Si(111), with one Cl on each top Si atom, F atom (bonded to Si of the surface; F-surface Si 1.60 Å) of reacted F2 (split into 2 × F (on Si)), coverage 0.87 per nm²
functional: HSE06 ΔSCF on r2SCAN+rVV10 geometries
remark: other products may be lower
F 1s BE (vs. E_vac of the adsorbate-free surface, one-point calibration to experiment): 690.38 eV

bare m-ZrO2(-111) surface, F atom (bonded to C, and to Zr of the surface; F-C 1.44 Å, F-surface Zr 2.56 Å; one of 2 alike) of intact adsorbed hexafluorobutadiene, surface coverage 0.75 nm⁻²
functional: PBEsol ΔSCF on r2SCAN+rVV10 geometries
remark: its lab check passed, but had no case like this; at best metastable, as a reacted form is lower
F 1s BE (vs. E_vac of the adsorbate-free surface, one-point calibration to experiment): 691.73 eV